Simulation summary

Formula & Symmetry & Theory & Remark & Lowest zone-centre optic mode frequency (negative when imaginary) [cm-1] \\
\hline
AgCo2NiF8 & Cmmm & PBEsol & not the ground state & 44.00 \\